Simulation summary

Task: estimate the MACE-MPA-0 (machine-learned potential) result for a neutral titanium antisite on the palladium site (site 3 of 5) in ordered Zr₀.₅Ti₀.₅Pd₇ (P4/mmm, No. 123) (vs. pure elements, 32 atoms/cell).
Answer: formation energy E_f -2.20 eV

Task: estimate the PET-OMat-S (machine-learned potential) result for a neutral Al interstitial in V4AlSe8 (F-43m) (26-atom cell, from the pure elements).
Answer: formation energy E_f 1.03 eV

Q: What does PBEsol give for a neutral lanthanum vacancy (8-fold site) in La₃Ir₃Ga₂ (P2₁/m, No. 11) (vs. pure elements, 32 atoms/cell)?
A: The formation energy E_f is 3.45 eV.

Q: What does r2SCAN+SOC give for a neutral calcium self-interstitial in Ca₂Pt₄Ga₃Al (P4̄m2, No. 115) (vs. pure elements, 30 atoms/cell) (remark: doubtful: it includes the strain energy of another functional's geometry)?
A: The formation energy E_f is 3.02 eV.

Q: What does MACE-MPA-0 (machine-learned potential) give for neutral interstitial hydrogen in TaCu₃Zn₂ (P4/mmm, No. 123) (vs. pure elements, 24 atoms/cell)?
A: The formation energy E_f is -0.09 eV.

Q: What does HSE06 give for a neutral strontium vacancy (site 1 of 2) in Sr₃GeSe₄ (Pmn2₁, No. 31) (vs. pure elements, 32 atoms/cell)?
A: The formation energy E_f is 4.66 eV.

Task: estimate the PBEsol result for a neutral In vacancy in Y6PtIn2 (P-62m) (27-atom cell, from the pure elements).
Answer: formation energy E_f 2.34 eV

Task: estimate the MACE-MPA-0 (machine-learned potential) result for a neutral germanium antisite on the copper site (site 2 of 4) in Cu₉Al₂Ge (P4/mmm, No. 123) (vs. pure elements, 48 atoms/cell).
Answer: formation energy E_f 0.68 eV